| Formula | Symmetry | Case | Theory | Remark | Result |
|---|---|---|---|---|---|
| a-Ta36Al24N40 | - | melt-quenched | PBEsol | a learned potential made the glass | typical distance from Al to the nearest Al 2.71 Å; typical distance from Al to the nearest Ta 2.75 Å; typical distance from Al to the nearest N 1.91 Å; typical distance from Ta to the nearest Ta 2.87 Å; typical distance from Ta to the nearest N 2.05 Å; typical distance from N to the nearest N 2.70 Å |
| TaN | P-6m2 | randomly placed Al atoms on Ta sites, 5.9 per 100 lattice sites, or 12% of the Ta sites | PBEsol | - | typical distance from Al to the nearest Al 3.01 Å; typical distance from Al to the nearest Ta 2.82 Å; typical distance from Al to the nearest N 2.14 Å; typical distance from Ta to the nearest Ta 2.85 Å; typical distance from Ta to the nearest N 2.19 Å; typical distance from N to the nearest N 2.84 Å |
| a-Ir65Al35 | - | melt-quenched | PBEsol | a learned potential made the glass | typical distance from Al to the nearest Al 2.76 Å; typical distance from Al to the nearest Ir 2.46 Å; typical distance from Ir to the nearest Ir 2.62 Å |
| cubic ScAl | No. 221 | random distribution of aluminum vacancies, 6.1 per 100 lattice sites, or 12% of the Al sites | PBEsol | - | typical distance from Al to the nearest Al 3.21 Å; typical distance from Al to the nearest Sc 2.86 Å; typical distance from Sc to the nearest Sc 3.18 Å |
| hexagonal Ti3Al | No. 194 | antisite mixing between the sublattices, long-range order parameter 0.75, where 1 is ordered and 0 random | PBEsol | - | typical distance from Al to the nearest Al 2.85 Å; typical distance from Al to the nearest Ti 2.80 Å; typical distance from Ti to the nearest Ti 2.80 Å |
| Mo3Al | Pm-3n | randomly placed Mo atoms on Al sites, 12.0 per 100 lattice sites, or 48% of the Al sites | PBEsol | - | typical distance from Al to the nearest Al 4.26 Å; typical distance from Al to the nearest Mo 2.74 Å; typical distance from Mo to the nearest Mo 2.47 Å |
| tetragonal TiAl | No. 123 | antisite mixing between the sublattices, long-range order parameter 0.90, where 1 is ordered and 0 random | PBEsol | - | typical distance from Al to the nearest Al 2.79 Å; typical distance from Al to the nearest Ti 2.79 Å; typical distance from Ti to the nearest Ti 2.79 Å |
| RuAl | Pm-3m | randomly placed Al vacancies, 11.8 per 100 lattice sites, or 24% of the Al sites | PBEsol | - | typical distance from Al to the nearest Al 2.80 Å; typical distance from Al to the nearest Ru 2.50 Å; typical distance from Ru to the nearest Ru 2.64 Å |
| a-PdAl | - | melt-quenched | PBEsol | a learned potential made the glass | typical distance from Al to the nearest Al 2.74 Å; typical distance from Al to the nearest Pd 2.49 Å; typical distance from Pd to the nearest Pd 2.78 Å |
| Rh | Fm-3m | randomly placed Al atoms on Rh sites, 5.8 per 100 lattice sites | PBEsol | - | typical distance from Al to the nearest Al 3.44 Å; typical distance from Al to the nearest Rh 2.64 Å; typical distance from Rh to the nearest Rh 2.65 Å |
| orthorhombic Cu3Al | No. 59 | antisite mixing between the sublattices, long-range order parameter 0.75, where 1 is ordered and 0 random | PBEsol | - | typical distance from Al to the nearest Al 2.70 Å; typical distance from Al to the nearest Cu 2.51 Å; typical distance from Cu to the nearest Cu 2.54 Å |
| cubic OsAl | No. 221 | antisite mixing between the sublattices, long-range order parameter 0.75, where 1 is ordered and 0 random | PBEsol | - | typical distance from Al to the nearest Al 2.71 Å; typical distance from Al to the nearest Os 2.55 Å; typical distance from Os to the nearest Os 2.67 Å |
| monoclinic AuAl | No. 11 | random distribution of aluminum vacancies, 6.0 per 100 lattice sites, or 12% of the Al sites | PBEsol | the perfect host distorts too; a cell changed shape, which a film might not allow | typical distance from Al to the nearest Al 2.89 Å; typical distance from Al to the nearest Au 2.55 Å; typical distance from Au to the nearest Au 2.90 Å |
| orthorhombic HfAl | No. 63 | Hf randomly substituted for Al, 6.2 per 100 lattice sites, or 12% of the Al sites | PBEsol | - | typical distance from Al to the nearest Al 2.63 Å; typical distance from Al to the nearest Hf 2.84 Å; typical distance from Hf to the nearest Hf 2.99 Å |
| monoclinic CuAl | No. 12 | random distribution of aluminum vacancies, 3.0 per 100 lattice sites, or 6% of the Al sites | PBEsol | - | typical distance from Al to the nearest Al 2.85 Å; typical distance from Al to the nearest Cu 2.44 Å; typical distance from Cu to the nearest Cu 2.52 Å |
| RhAl | Pm-3m | antisite disorder, long-range order parameter 0.00, where 1 is ordered and 0 random | PBEsol | the lattice partly rebuilt itself on relaxing; a cell changed shape, which a film might not allow; not fully relaxed | typical distance from Al to the nearest Al 2.68 Å; typical distance from Al to the nearest Rh 2.45 Å; typical distance from Rh to the nearest Rh 2.72 Å |